With r²SCAN+rVV10//rev-vdW-DF2, we obtain for the reaction O2* → 2 O* on Ru(0001) precovered with 5.9 C2H5 per nm² (1.02 nm² cell) (remark: not checked against measurements; an adsorbed state may be short-lived) a ΔE_rxn (species adsorbed separately) of -4.22 eV.
Calculations on the reaction Ta(NtBu)(NMe2)3 → C10H26N4Ta* + H* (by C-H scission; Ta(NtBu)(NMe2)3 = (tert-butylimido)tris(dimethylamido)tantalum) on Mo (110), bare (cell footprint 1.12 nm²) with rev-vdW-DF2//r²SCAN+rVV10 (remark: not checked against measurements) yield a ΔE_rxn (separated reactants → adsorbed products, surface annealed) of -4.32 eV.